SrScZn2Ga2 (P-3m1) was studied in PBEsol, where its mass density equals 5.490 g cm⁻³, its mean distance to the closest neighbouring atom equals 2.715 Å, its unit cell dimension a equals 4.346 Å, its c equals 7.447 Å and its avg. NN distance at the Sc site (12 neighbors) equals 2.891 Å.
Within r2SCAN, ε-Au$_{3}$In (at 3 GPa) is found to have a mass density of 16.28 g cm⁻³ and a volume change of -2.221 %.